Simulation summary

Q: What does r²SCAN, for the best-conducting or the mean polarisation give for TmPd2Si (space group Pnma) (remark: above a zero of ε1 at 0.80 eV that is too damped to count)?
A: The lowest plasmon energy ħω_p (highest-conductivity or averaged polarization) is 16.11 eV.

Q: What does r²SCAN+rVV10, for the best-conducting or the mean polarisation give for MnNi6As (space group #225) (remark: above a zero of ε1 at 0.53 eV that is too damped to count)?
A: The lowest plasmon energy ħω_p (highest-conductivity or averaged polarization) is 17.23 eV.

Task: estimate the r²SCAN, for the best-conducting or the mean polarisation result for TiMo2Si6 (space group #21) (remark: above a zero of ε1 at 0.40 eV that is too damped to count).
Answer: lowest plasmon energy ħω_p (highest-conductivity or averaged polarization) 21.40 eV

Task: estimate the r²SCAN, for the best-conducting or the mean polarisation result for L21 Cu2TiAl (remark: above a zero of ε1 at 0.92 eV that is too damped to count).
Answer: lowest plasmon energy ħω_p (highest-conductivity or averaged polarization) 15.44 eV

Task: estimate the r²SCAN, for the best-conducting or the mean polarisation result for TiMnSn4 (space group P6222).
Answer: lowest plasmon energy ħω_p (highest-conductivity or averaged polarization) 14.81 eV

Q: What does r²SCAN, for the best-conducting or the mean polarisation give for CaCu2Ga3 (space group #191) (remark: above a zero of ε1 at 1.06 eV that is too damped to count)?
A: The lowest plasmon energy ħω_p (highest-conductivity or averaged polarization) is 13.89 eV.

Q: What does r²SCAN+rVV10, for the best-conducting or the mean polarisation give for La4Bi2O (space group #139) (remark: above a zero of ε1 at 1.53 eV that is too damped to count)?
A: The lowest plasmon energy ħω_p (highest-conductivity or averaged polarization) is 8.92 eV.

Q: What does r²SCAN, for the best-conducting or the mean polarisation give for Hf4Al2CN (space group #164) (remark: above a zero of ε1 at 1.15 eV that is too damped to count)?
A: The lowest plasmon energy ħω_p (highest-conductivity or averaged polarization) is 17.34 eV.

Task: estimate the r²SCAN, for the best-conducting or the mean polarisation result for Zr5S2 (space group #15) (remark: above a zero of ε1 at 0.52 eV that is too damped to count).
Answer: lowest plasmon energy ħω_p (highest-conductivity or averaged polarization) 19.25 eV

Q: What does r²SCAN, for the best-conducting or the mean polarisation give for Sc2Zr3N4 (space group #164) (remark: above a zero of ε1 at 0.38 eV that is too damped to count)?
A: The lowest plasmon energy ħω_p (highest-conductivity or averaged polarization) is 14.71 eV.

Q: What does r²SCAN, for the best-conducting or the mean polarisation give for Dy5Ru2Bi (space group #140) (remark: above a zero of ε1 at 1.05 eV that is too damped to count)?
A: The lowest plasmon energy ħω_p (highest-conductivity or averaged polarization) is 12.99 eV.

Q: What does r²SCAN+rVV10, for the best-conducting or the mean polarisation give for TiTaMo (space group #107) (remark: above a zero of ε1 at 1.44 eV that is too damped to count)?
A: The lowest plasmon energy ħω_p (highest-conductivity or averaged polarization) is 14.43 eV.

Task: estimate the r²SCAN+rVV10, for the best-conducting or the mean polarisation result for Cs6Hg4Cd (space group #186) (remark: above a zero of ε1 at 2.16 eV that is too damped to count).
Answer: lowest plasmon energy ħω_p (highest-conductivity or averaged polarization) 3.85 eV

Task: estimate the r²SCAN, for the best-conducting or the mean polarisation result for CaCu3Ga2 (space group P6/mmm).
Answer: lowest plasmon energy ħω_p (highest-conductivity or averaged polarization) 13.54 eV

Q: What does r²SCAN, for the best-conducting or the mean polarisation give for CaNiRuB2 (space group #43) (remark: above a zero of ε1 at 0.40 eV that is too damped to count)?
A: The lowest plasmon energy ħω_p (highest-conductivity or averaged polarization) is 15.03 eV.

Task: estimate the r²SCAN, for the best-conducting or the mean polarisation result for MoOs3 (space group P63/mmc) (wavelength: 633, thickness: 10) (remark: above a zero of ε1 at 2.06 eV that is too damped to count).
Answer: lowest plasmon energy ħω_p (highest-conductivity or averaged polarization) 13.10 eV

Task: estimate the r²SCAN, for the best-conducting or the mean polarisation result for NbW5 (space group #65) (remark: above a zero of ε1 at 2.14 eV that is too damped to count).
Answer: lowest plasmon energy ħω_p (highest-conductivity or averaged polarization) 15.43 eV

Task: estimate the r²SCAN, for the best-conducting or the mean polarisation result for YPt2Sn (space group #194) (remark: above a zero of ε1 at 2.26 eV that is too damped to count).
Answer: lowest plasmon energy ħω_p (highest-conductivity or averaged polarization) 13.29 eV

Task: estimate the r²SCAN+rVV10, for the best-conducting or the mean polarisation result for low-temperature covellite (CuS).
Answer: lowest plasmon energy ħω_p (highest-conductivity or averaged polarization) 1.82 eV

Task: estimate the r²SCAN, for the best-conducting or the mean polarisation result for Sc4CoZn3 (space group P4/mmm) (remark: above a zero of ε1 at 1.25 eV that is too damped to count).
Answer: lowest plasmon energy ħω_p (highest-conductivity or averaged polarization) 13.46 eV

Task: estimate the r²SCAN, for the best-conducting or the mean polarisation result for Hf3TiN4 (space group #166).
Answer: lowest plasmon energy ħω_p (highest-conductivity or averaged polarization) 3.35 eV

Q: What does r²SCAN, for the best-conducting or the mean polarisation give for HfNi5 (space group #216) (remark: above a zero of ε1 at 0.28 eV that is too damped to count)?
A: The lowest plasmon energy ħω_p (highest-conductivity or averaged polarization) is 9.67 eV.

Q: What does r²SCAN+rVV10, for the best-conducting or the mean polarisation give for Zr10Sn3Bi3 (space group #189) (remark: above a zero of ε1 at 1.21 eV that is too damped to count)?
A: The lowest plasmon energy ħω_p (highest-conductivity or averaged polarization) is 16.72 eV.

Q: What does r²SCAN+rVV10, for the best-conducting or the mean polarisation give for KBaAg2Te4 (space group #107)?
A: The lowest plasmon energy ħω_p (highest-conductivity or averaged polarization) is 2.11 eV.